PBEsol on r2SCAN+rVV10 geometries predicts that a free-standing (100) film of 6 cation layers cut from polar orthorhombic (Pca21) HfO2 (polar axis c, 1×2 cell, bare, doped with 1 Ba for Hf and 1 O vacancy per 51 Å² cell, dopants in the second cation layer) (remark: not checked against measurements; includes a lasting rearrangement of the host) has a solution energy (taking up rock-salt BaO and giving off monoclinic HfO2) of 0.670 eV per Ba and a change on doping in the vacuum-level step (face near the dopants minus far face) of -0.13 eV.